Formula  Space group  Case  Theory  Interlayer binding energy (HSE06+MBD-FI) [meV/Å^2]
trigonal GeS2  P-3c1  scheme: MBD-FI, parts: layers  HSE06+MBD-FI  9.3
monoclinic V2O5  C2/m  scheme: MBD-FI, parts: layers  HSE06+MBD-FI (on r2SCAN+D4's structures)  14.1
MoTe2  P21/m  scheme: MBD-FI, parts: layers  HSE06+MBD-FI (on r2SCAN+D4's structures)  20.6
VO2F·H2O  Pc  scheme: MBD-FI, parts: layers  HSE06+MBD-FI (on r2SCAN+rVV10's structures)  42.7
monoclinic Nb3Si2S6F6  Cm  scheme: MBD-FI, parts: layers  HSE06+MBD-FI  6.9
Cu(NO3)2  P21/c  scheme: MBD-FI, parts: layers  HSE06+MBD-FI (on r2SCAN+U+rVV10's structures)  11.8